Simulation summary

Calculations on the Cu 2p core level of Cu2HgSnTe4 in I-42m (reference: copper, in space group 225) with r2SCAN yield a Fermi-referenced E_B of 932.62 eV, a core-electron binding energy shift (ΔCEBE) of -0.08 eV, an initial-state contribution to the core-level shift of -0.71 eV and a final-state screening contribution to the chemical shift of 0.63 eV.

Calculations on the W 4f XPS peak of TaW14Mo in Cmmm, no. 65 (reference: tungsten, in space group 229) with r2SCAN yield a Fermi-referenced E_B of 31.29 eV, a core-electron binding energy shift (ΔCEBE) of -0.11 eV, an initial-state contribution to the core-level shift of -0.11 eV and a final-state screening contribution to the chemical shift of 0.00 eV.